crystal  space group  system  method  remark  result
zircon-type HoVO4  -  (110)-oriented surface, 10.0 Å film  HSE06  -  CBM depth below vacuum 4.41 eV
Co5Cu  P-6m2, no. 187  -  MACE-MPA-0 (machine-learned potential)  without LO-TO splitting  top zone-centre optical mode 244 cm^-1